Computed values

| Compound | Symmetry | System | Functional | Electronic density of states near the Fermi level (within about 0.2 eV) [states/eV per atom] | ⟨v_F⟩ [10⁵ m/s] |
|---|---|---|---|---|---|
| TaVN2 | P3m1, no. 156 | P = 3 GPa | PBEsol | 0.402 | 2.645 |